formula & symmetry & theory & formation energy [eV/atom] & observed \\
\hline
α-gold monoselenide & - & r²SCAN+rVV10 & -0.09 & AuSe (α, C2/m): formation enthalpy = -1.9 kcal/mol (298 K) \\
TaSc2N3 & P6_3/mmc, no. 194 & r2SCAN & -1.98 & - \\
Ba(SeCN)2 & C2/c & r²SCAN+rVV10 & -0.45 & - \\
Li2PtAl & F-43m & r2SCAN & -0.73 & - \\
KYO4C & P-6m2, no. 187 & r2SCAN & -2.50 & - \\
Be2Na2AsP & P-6m2, no. 187 & r2SCAN & -0.55 & - \\
Ga2Pt2Lu & I4/mmm, no. 139 & r2SCAN & -0.96 & - \\
Be4Li3Si4 & I4/mmm, no. 139 & r2SCAN & -0.01 & - \\
K2ZnI4 & P21 & r²SCAN+rVV10 & -1.27 & - \\
Na2PtH3 & Immm & PBEsol & -0.34 & - \\
In4Sc2O9 & P-3c1, no. 165 & r2SCAN & -2.48 & - \\
MoGa4Ca3O12 & Ia-3, no. 206 & LDA & -2.62 & - \\